DFT results

CrWN2 (space group Pmm2), +2% uniaxial strain along [010], other dimensions held
functional: revPBE
N(E) within ~0.2 eV of EF: 0.652 states/eV per atom
Fermi velocity averaged over the Fermi surface: 3.282 10⁵ m/s